DFT results

crystal; system; functional; remark; result
indium interstitial in amorphous Ru₅₀Zr₅₀; initially placed in the largest voids and relaxed, averaged over sites; r²SCAN; "not checked against measurements; a learned potential made the glass; a lower path may be missing; some hops end in hardly any well"; solution energy at the easiest hop's saddle (against bulk In) 1.63 eV
tungsten interstitial in amorphous W₃₆Si₁₄N₅₀; initially placed in the largest voids and relaxed, averaged over sites; PBEsol on r2SCAN geometries; "the same calculation in r2SCAN missed its lab check; a learned potential made the glass; an estimate, as the glass settled further at some sites; other atoms move most in some hops; single hops understate the barrier to diffusion"; solution energy at the easiest hop's saddle (against bulk W) 2.21 eV